DFT results

Formula  System  Method  Remark  Result
La,Al-codoped t-Hf0.5Zr0.5O2 (P42/nmc) with 3.12% La and 3.12% Al on the cation sublattice and 1.56% of O sites vacant for charge compensation  stress-free, Hf15Zr15LaAlO63 SQS supercell, one configuration  r2SCAN+rVV10  the tetragonal cell is distorted, and is tetragonal only on average; the cell is held, and may deform if free  average Born effective charge of La 4.17 e; average Born effective charge of Hf 5.28 e; average Born effective charge of Zr 5.37 e; average Born effective charge of Al 3.20 e; average Born effective charge of O -2.65 e
La,Ce-codoped t-ZrO2 (P42/nmc) with 12.5% La and 6.25% Ce on the cation sublattice and 3.12% of O sites vacant for charge compensation  stress-free, Zr26La4Ce2O62 SQS supercell, one configuration  r2SCAN+rVV10  the tetragonal cell is distorted, and is tetragonal only on average  average Born effective charge of La 4.25 e; average Born effective charge of Zr 5.43 e; average Born effective charge of Ce 5.35 e; average Born effective charge of O -2.73 e
P21/c ZrO2 co-doped with 3.12% La on the cation sublattice and 1.56% F on the anion sublattice  stress-free, Zr31LaO63F SQS supercell, one configuration  r2SCAN+rVV10  -  average Born effective charge of La 4.41 e; average Born effective charge of Zr 5.29 e; average Born effective charge of O -2.65 e; average Born effective charge of F -1.58 e
polar orthorhombic (Pca21) ZrO2 with La on 6.25% of the cation sites and Ta on 6.25% of the cation sites  (001) film at +2% biaxial strain, one quasi-random Zr28La2Ta2O64 cell  r2SCAN+rVV10  -  average Born effective charge of La 4.33 e; average Born effective charge of Zr 5.38 e; average Born effective charge of Ta 6.27 e; average Born effective charge of O -2.69 e
Hf0.5Zr0.5O2 in the monoclinic P21/c phase with cation-site fractions of 6.25% La and 3.12% Ti and a compensating O-site vacancy fraction of 1.56%  stress-free, Zr15Hf14La2TiO63 SQS supercell, one configuration  r2SCAN+rVV10  -  average Born effective charge of La 4.31 e; average Born effective charge of Hf 5.16 e; average Born effective charge of Zr 5.26 e; average Born effective charge of Ti 4.74 e; average Born effective charge of O -2.61 e
Hf0.5Zr0.5O2 in the monoclinic P21/c phase with cation-site fractions of 6.25% La and 6.25% Ga and a compensating O-site vacancy fraction of 3.12%  stress-free, Hf14Zr14La2Ga2O62 SQS supercell, one configuration  r2SCAN+rVV10  -  average Born effective charge of La 4.24 e; average Born effective charge of Hf 5.12 e; average Born effective charge of Zr 5.23 e; average Born effective charge of Ga 3.49 e; average Born effective charge of O -2.58 e
ZrO2 (polar orthorhombic Pca2₁) doped with La on 6.25% of the cation sublattice and charge-balanced by vacancies on 1.56% of O sites  (111)-oriented film at +2% biaxial strain, single Zr30La2O63 special quasirandom structure  r2SCAN+rVV10  -  average Born effective charge of La 4.29 e; average Born effective charge of Zr 5.35 e; average Born effective charge of O -2.68 e
tetragonal (P42/nmc) HfO2 with La on 6.25% of the cation sites and Ta on 6.25% of the cation sites  stress-free, one quasi-random Hf28La2Ta2O64 cell  r2SCAN+rVV10  the tetragonal cell is distorted, and is tetragonal only on average  average Born effective charge of La 4.24 e; average Born effective charge of Hf 5.24 e; average Born effective charge of Ta 6.21 e; average Born effective charge of O -2.62 e
Hf0.5Zr0.5O2 (polar orthorhombic Pca2₁) doped with La on 6.25% of the cation sublattice and charge-balanced by vacancies on 1.56% of O sites  (001)-oriented film at 0% biaxial strain, single Hf15Zr15La2O63 special quasirandom structure  r2SCAN+rVV10  -  average Born effective charge of La 4.30 e; average Born effective charge of Hf 5.23 e; average Born effective charge of Zr 5.29 e; average Born effective charge of O -2.64 e